First-principles data

[optB88-vdW//rev-vdW-DF2] surface reaction HCOOH* → COOH* + H* over Ir(111) at a Me-amd coverage of 2.5 per nm², 1.61 nm² cell, Me-amd: N,N'-dimethylacetamidinate (remark: the same calculation in rev-vdW-DF2 missed its lab check on clean surfaces' barriers): activation energy from the adsorbed reactant = 0.77 eV, reverse activation energy relative to the separately adsorbed products = 1.21 eV
[r2SCAN+rVV10//rev-vdW-DF2] *CH₃CH₂I → *C₂H₅ + *I on (CH₃)₃CN*-precovered Mo(110), 2.9 (CH₃)₃CN* nm⁻², periodic surface cell of 1.75 square nanometres (remark: the same calculation in rev-vdW-DF2 missed its lab check on clean surfaces' barriers): activation energy from the adsorbed reactant = 0.29 eV, reverse activation energy relative to the separately adsorbed products = 2.61 eV
[r2SCAN+rVV10//rev-vdW-DF2] HCOOH* → HCOO* + H* on Ru(101̄5) at a TMM precoverage of 2.2 nm⁻², 1.35 nm² cell, tmm: trimethylenemethane (remark: the same calculation in rev-vdW-DF2 missed its lab check on clean surfaces' barriers; the layer rearranges into a lower form than its reference; an adsorbed state may be short-lived; the layer has a lower arrangement that the search missed; the barrier may be too high, as the path starts above the reactants' lowest state; counts from the reactant's rearranged layer; the top may be too high, as its layer is in a higher form than the reactant's; the search may have missed a lower arrangement of the layer): activation energy from the adsorbed reactant = 0.83 eV
[r2SCAN+rVV10//rev-vdW-DF2] CH₃NH₂(a) → CH₃NH(a) + H(a) on the Al-terminated (101̄1) face of Ni₂Al₃ (remark: the same calculation in rev-vdW-DF2 missed its lab check): activation energy from the adsorbed reactant = 0.93 eV, energy of the activated complex relative to the reactant in the gas phase = -0.49 eV
[RPBE//rev-vdW-DF2] conversion of adsorbed Hf(NH₃)F₃ to adsorbed Hf(NH₂)(HF)F₂ on the Hf/N-terminated HfN(100) surface: activation energy from the adsorbed reactant = 1.74 eV
[optB88-vdW//rev-vdW-DF2] reaction Al(N(CH3)2)(iPr-amd)* → Al(iPr-amd)* + N(CH3)2* on Al/Cu-terminated η2-CuAl(001) (axes b < c < a), iPr-amd: N,N'-diisopropylacetamidinate (remark: the same calculation in rev-vdW-DF2 missed its lab check): activation energy from the adsorbed reactant = 1.02 eV
[RPBE//rev-vdW-DF2] reaction Rh(MeCp)(chd)* → Rh(cyclo[CH2CHCHCHCHCH])(MeCp)* + H* on Rh(211), chd: 1,3-cyclohexadiene (remark: an adsorbate's ring lies on the surface, and has nearly left its metal; DFT didn't follow the whole path): activation energy from the adsorbed reactant = 0.03 eV
[rev-vdW-DF2] dissociation of Si₃H₈* into SiH₃SiHSiH₃* and H* on the Si-terminated Mo₃Si(110) surface precovered with 8.9 Si atoms/nm², periodic surface cell of 1.35 square nanometres (remark: this method missed its lab check on clean surfaces' barriers; the barrier may be too low, as DFT didn't follow the whole path): activation energy from the adsorbed reactant = 0.25 eV, reverse activation energy relative to the separately adsorbed products = 1.22 eV, energy of the activated complex relative to the reactant in the gas phase = -0.34 eV
[RPBE//rev-vdW-DF2] the reaction AlH(CH3)2* → Al(CH3)2* + H* on Al/Co-terminated CoAl(110) precovered with 3.3 CH2CHCH2 per nm², 0.91 nm² cell: activation energy from the adsorbed reactant = 0.18 eV, reverse activation energy relative to the separately adsorbed products = 0.56 eV, energy of the activated complex relative to the reactant in the gas phase = -0.98 eV, ΔE_TS relative to the clean surface (gas-phase reference for both) = 0.81 eV
[r2SCAN+rVV10//rev-vdW-DF2] cyclo[C(CH₃)(SiCl₃)CHCHCHCH]* + * → cyclo[C(CH₃)(SiCl₂)CHCHCHCH]* + Cl* on Si-terminated ZrSi₂(021), Miller indices referred to axes with c < a < b (remark: the same calculation in rev-vdW-DF2 missed its lab check): activation energy from the adsorbed reactant = 1.40 eV, energy of the activated complex relative to the reactant in the gas phase = 0.15 eV
[optB88-vdW//rev-vdW-DF2] reaction Ru(chd)(CO)3* → Ru(CO)3* + chd* on Al-terminated RuAl(100) precovered with 1.2 chd per nm², 1.61 nm² cell, chd: 1,3-cyclohexadiene (remark: the same calculation in rev-vdW-DF2 missed its lab check on clean surfaces' barriers; a lower path may have been missed; DFT didn't follow the whole path): activation energy from the adsorbed reactant = 0.60 eV
[optB88-vdW//rev-vdW-DF2] the reaction Si3H8* → SiH3SiHSiH3* + H* on Ni/Si-terminated NiSi(111) precovered with 1.7 CH2CHCH2 per nm², 1.16 nm² cell (remark: the same calculation in rev-vdW-DF2 missed its lab check on clean surfaces' barriers; getting through the layer probably has a higher barrier): activation energy from the adsorbed reactant = 0.28 eV, reverse activation energy relative to the separately adsorbed products = 1.56 eV, energy of the activated complex relative to the reactant in the gas phase = -0.47 eV
[rev-vdW-DF2] surface reaction CCHCHCHC* → CHCHCHC* + C* on tetragonal MoSi₂(110) with a mixed molybdenum/silicon termination (remark: this method missed its lab check): activation energy from the adsorbed reactant = 1.15 eV
[RPBE//rev-vdW-DF2] SiIN(C(CH₃)(NCH₃))(CH₃)* → SiN(C(CH₃)(NCH₃))(CH₃)* + I* on the Co/Si-terminated CoSi₂(110) surface (remark: the barrier may be too low, as DFT didn't follow the whole path): activation energy from the adsorbed reactant = 0.51 eV
[rev-vdW-DF2] cyclo[CCHCHCHCH](ads) → CHCHCHCHC(ads) on Pt(111) (remark: this method missed its lab check): activation energy from the adsorbed reactant = 1.26 eV
[RPBE//rev-vdW-DF2] cyclo[CH₂CH₂CH₂CH₂CH]* → cyclo[CH₂CH₂CH₂CHCH]* + H* step on C54-TiSi₂(131) (Si/Ti termination, axes a < b < c): activation energy from the adsorbed reactant = 0.55 eV
[r2SCAN+rVV10//rev-vdW-DF2] the reaction CH3F* → CH3* + F* on Si-terminated Mo5Si3(110) (remark: the same calculation in rev-vdW-DF2 missed its lab check; a structure isn't fully relaxed): activation energy from the adsorbed reactant = 0.60 eV, energy of the activated complex relative to the reactant in the gas phase = 0.33 eV
[RPBE//rev-vdW-DF2] loss of one F atom from adsorbed SiHF to the Si/Ti-terminated Ti₅Si₃(0001) surface, leaving SiH* and F* (remark: the program warned about an electronic state; the barrier may be too low, as DFT didn't follow the whole path): activation energy from the adsorbed reactant = 0.14 eV
[rev-vdW-DF2] SiH₂I₂* → SiH₂I* + I* on δ-Ni₂Si(100) (b < a < c), Ni-terminated, 5.7 Cl nm⁻² precoverage, periodic surface cell of 1.05 square nanometres (remark: this method missed its lab check on clean surfaces' barriers; an adsorbed state may be short-lived; it may split as it lands): activation energy from the adsorbed reactant = 0.28 eV
[RPBE//rev-vdW-DF2] cleavage of one Al–F bond in adsorbed Al(N(CH₃)₂)F₂ to give adsorbed Al(N(CH₃)₂)F and F on Al-terminated NiAl(100): activation energy from the adsorbed reactant = 0.42 eV, energy of the activated complex relative to the reactant in the gas phase = -1.60 eV
[optB88-vdW//rev-vdW-DF2] formation of HCN* and H* from adsorbed CH₂N on (010)-oriented ScSi with Sc/Si surface termination (Miller indices for c < a < b) (remark: the same calculation in rev-vdW-DF2 missed its lab check): activation energy from the adsorbed reactant = 0.78 eV
[r2SCAN+rVV10//rev-vdW-DF2] adsorbed SiH₃N(CH₃)₂ splitting into adsorbed N(CH₃)₂ and adsorbed SiH₃ on the Si-terminated (101̄2) facet of TaSi₂, precovered with 7.9 CH₃O nm⁻², periodic surface cell of 1.53 square nanometres (remark: the same calculation in rev-vdW-DF2 missed its lab check on clean surfaces' barriers; the surface itself rearranges; the layer rearranges into a lower form than its reference; an adsorbed state may be short-lived; it may split as it lands; the layer has a lower arrangement that the search missed; counts from the reactant's rearranged layer; the top may be too high, as its layer is in a higher form than the reactant's; the search may have missed a lower arrangement of the layer; may include a further rebuilding of the surface; only an estimate, as no saddle converged): activation energy from the adsorbed reactant = 1.08 eV
[rev-vdW-DF2] cleavage of CH₃CHCH₂* into CH₃CCH₂* and H* on the Al/Cu-terminated (101) surface of θ-phase CuAl₂ (remark: this method missed its lab check): activation energy from the adsorbed reactant = 1.12 eV, energy of the activated complex relative to the reactant in the gas phase = 0.71 eV
[r2SCAN+rVV10//rev-vdW-DF2] dissociation of adsorbed AlH(CH₃O) into adsorbed AlH and CH₃O on the Al-terminated (110) surface of D0₂₃ ZrAl₃ (remark: the same calculation in rev-vdW-DF2 missed its lab check): activation energy from the adsorbed reactant = 0.61 eV